{"compound": "MnTiBr5", "space_group": "P2/c", "method": "r2SCAN+U+rVV10", "calculated energy band gap [eV]": 1.53}
{"compound": "TiV2B2", "space_group": "Cmmm", "method": "DFT-r2SCAN", "calculated energy band gap [eV]": 0.00}
{"compound": "Nb4WN3H2", "space_group": "P-6m2", "method": "DFT-r2SCAN", "calculated energy band gap [eV]": 0.00}
{"compound": "ordered Hg0.5Cd0.5O", "space_group": "C2/m", "method": "DFT-HSE06", "calculated energy band gap [eV]": 1.94}